Simulation summary

Compound, Case, Functional, Remark, Enthalpy relative to the separated reactants at 298 K [kJ mol⁻¹]
reactant complex of the gas-phase abstraction Rh(EtCp)(CO)2 + H → Rh(cyclo[C(CH2CH2)CHCHCHCH])(CO)2 + H2, total electron spin 1/2, PW6B95-D3(BJ)//ωB97X-D3(BJ), not checked against measurements, -104.6
pre-reaction complex of the gas-phase protolysis Pt(CH3O)F5 + CH3OH → Pt(CH3O)2F4 + HF, triplet electronic state, PW6B95-D3(BJ)//ωB97X-D3(BJ), "not checked against measurements; a species has a lower, rearranged form; strong spin-orbit coupling is left out", -105.6